Simulation summary

| Formula | Case | Method | Remark | Electronic reaction energy [eV] | Reaction free energy with each gas at 1 bar (200 °C) [eV] | Reaction free energy with each gas at 1 bar (300 °C) [eV] | Reaction free energy with each gas at 1 bar (400 °C) [eV] |
|---|---|---|---|---|---|---|---|
| deposition of MoSi2(s) from Mo(PF3)6(g) and 2 SiH3N(CH3)2(g), releasing 2 HN(CH3)2(g), 6 PF3(g) and 2 H2(g) | - | optB88-vdW//rev-vdW-DF2 | this method missed its lab check, putting depositions too far uphill | 2.38 | -2.92 | -3.94 | -4.95 |
| reaction Ti(N(CH3)2)3Cp(g) + 2/3 Si3H8(g) → TiSi2(s) + 3 CH3NCH2(g) + 5/2 C2H4(g) + 5/3 H2(g) | - | optB88-vdW//rev-vdW-DF2 | this method missed its lab check, putting depositions too far uphill | 4.07 | -0.01 | -0.80 | -1.58 |
| reaction Ru(tmm)(CO)3(g) + 1/3 Si3H8(g) → RuSi(s) + 2 C2H4(g) + 3 CO(g) + 1/3 H2(g) | tmm: trimethylenemethane | rev-vdW-DF2 | this method missed its lab check, putting depositions too far uphill | 1.25 | -1.62 | -2.19 | -2.75 |
| reaction Rh(CH2CHCH2)(CO)2(g) + 5/2 chd(g) → Rh(s) + 5/2 C6H6(g) + CH3CHCH2(g) + 2 CO(g) + 2 H2(g) | chd: 1,3-cyclohexadiene | RPBE//rev-vdW-DF2 | this method missed its lab check, putting depositions too far uphill | 0.10 | -2.80 | -3.30 | -3.81 |
| reaction Ni(dmap)2(g) + 2 SiH3CH3(g) → NiSi2(s) + CH3N(CH3)CH2C(CH3)O(g) + CH3NCH2(g) + HCHO(g) + C2H2(g) + 5 H2(g) + 2 CH3(g) | dmap: 1-dimethylamino-2-propoxide | r2SCAN+rVV10//rev-vdW-DF2 | this method missed its lab check, putting depositions too far uphill | 9.04 | 2.18 | 0.98 | -0.23 |
| the reaction Co(iPr-dad)2(g) + 2 SiH3CH3(g) → CoSi2(s) + 8/3 CH3CCH(g) + 2 CH3CN(g) + 2 C2H4(g) + 2 HCN(g) + 26/3 H2(g) | iPr-dad: 1,4-diisopropyl-1,4-diazabutadiene | RPBE//rev-vdW-DF2 | this method missed its lab check, putting depositions too far uphill | 9.95 | -1.90 | -3.97 | -6.04 |
| the reaction NbBr5(g) + 13/4 SiH2Cl2(g) → NbSi2(s) + 5/4 SiBr4(g) + 13/2 HCl(g) | - | optB88-vdW//rev-vdW-DF2 | this method missed its lab check, putting depositions too far uphill | 3.87 | 1.89 | 1.50 | 1.11 |
| reaction 3 Ir(C2H4)2Cp(g) + 5/3 Si3H8(g) → Ir3Si5(s) + 3 CpH(g) + 6 C2H4(g) + 31/6 H2(g) | - | optB88-vdW//rev-vdW-DF2 | this method missed its lab check, putting depositions too far uphill | -5.94 | -12.04 | -13.23 | -14.40 |